Simulation summary

formula, system, functional, Wiberg bond index (WBI) between Sn and Cl
[SnCl3]⁻ anion in water, "trigonal pyramidal, S = 0", ωB97M-V/SMD//B3LYP-D4 with no outer waters, 0.64